formula, symmetry, theory, net magnetic moment μ [Bohr magnetons per atom]
Li4InGa3Te8, "P-4, tetragonal", r²SCAN+rVV10, 0.0
Pd2GeP2Se, P-1, r²SCAN+rVV10, 0.0
GdAgO3, "Pbcm, orthorhombic", r²SCAN, 0.0
Bi4Nb20O13, P4/mmm, r²SCAN, 0.0